Formula, Case, Theory, Remark, Eb to reach the tetragonal phase [meV per formula unit]
"Pca2₁ Hf0.25Zr0.75O2 with 12.5% Ga on cation sites, compensated by vacancies on 3.12% of O sites", "zero stress, one Zr21Hf7Ga4O62 SQS supercell, coherent switching path through the t-phase", r²SCAN+rVV10, not checked against measurements; the polar phase is strongly distorted; the reversed state isn't stable, 8.6